## orthorhombic MgNb₂O₆ (110) with a rhombohedral BaGeF₆ (01-12) overlayer, fit 2
r2SCAN+rVV10 with HSE06 band edges results
ΔEv (film relative to the substrate): -2.35 eV
ΔEc (film relative to the substrate): 1.02 eV

## cubic Mg₃P₂ (110) with a tetragonal GeO₂ (100) overlayer
r2SCAN+rVV10 with HSE06 band edges results
ΔEv (film relative to the substrate): -2.76 eV
ΔEc (film relative to the substrate): -1.25 eV

## monoclinic TaON (100) with an orthorhombic Ba₂ZnBi₂ (010) overlayer
r2SCAN+rVV10 with HSE06 band edges results
ΔEv (film relative to the substrate): 3.25 eV
ΔEc (film relative to the substrate): 0.207 eV

## orthorhombic BaPdS₂ (110) with a tetragonal ZrO₂ (101) overlayer
r2SCAN+rVV10 with HSE06 band edges results
ΔEv (film relative to the substrate): -2.98 eV
ΔEc (film relative to the substrate): 1.51 eV

## monoclinic SrAl₄O₇ (001) with a cubic Rb₂O (110) overlayer
r2SCAN+rVV10 with HSE06 band edges results
ΔEv (film relative to the substrate): 1.15 eV
ΔEc (film relative to the substrate): -1.70 eV

## F-43m AlAs(100) on C2/m Al2O3(100)
r2SCAN+rVV10 with HSE06 band edges results
ΔEv (film relative to the substrate): 3.79 eV
ΔEc (film relative to the substrate): -0.872 eV

## cubic Cs₂SnCl₆ (110) with a tetragonal Cu₂HgSiTe₄ (110) overlayer
r2SCAN+rVV10 with HSE06 band edges results
ΔEv (film relative to the substrate): 3.46 eV
ΔEc (film relative to the substrate): 0.232 eV

## hexagonal MoSe₂ (0001) with a rhombohedral ScAlCO (01-12) overlayer
r2SCAN+rVV10 with HSE06 band edges results
ΔEv (film relative to the substrate): 1.11 eV
ΔEc (film relative to the substrate): 0.875 eV

## Pmc21 AlInN2(010) [wurtzite (10-10)] on F-43m BP(111)B
r2SCAN+rVV10 with HSE06 band edges results
ΔEv (film relative to the substrate): -1.22 eV
ΔEc (film relative to the substrate): -0.660 eV

## hexagonal WSe₂ (0001) with a cubic Li₂Se (111) overlayer
r2SCAN+rVV10 with HSE06 band edges results
ΔEv (film relative to the substrate): -0.139 eV
ΔEc (film relative to the substrate): 2.12 eV

## orthorhombic TlF₃ (101) with a rhombohedral KHoS₂ (0001) overlayer
r2SCAN+rVV10 with HSE06 band edges results
remark: 4f levels left out
ΔEv (film relative to the substrate): 3.77 eV
ΔEc (film relative to the substrate): 3.71 eV

## rhombohedral CaPdF₆ (01-12) with a rhombohedral RbTbS₂ (10-14) overlayer
r2SCAN+rVV10 with HSE06 band edges results
remark: 4f levels left out
ΔEv (film relative to the substrate): 3.33 eV
ΔEc (film relative to the substrate): 2.02 eV